DFT results

(101)-oriented Ga16AlSn7O39F surface [Pm, no. 6] | r²SCAN | surface energy: 1.02 J m-2
(11-20)-oriented GaAl2N3 surface [P3m1, no. 156] | r²SCAN | surface energy: 2.30 J m-2
CaPt8 [I4/mmm, no. 139] | r²SCAN | bulk modulus K: 215 GPa
Sn2GeF6 [P-1] | r²SCAN | bulk modulus K: 15 GPa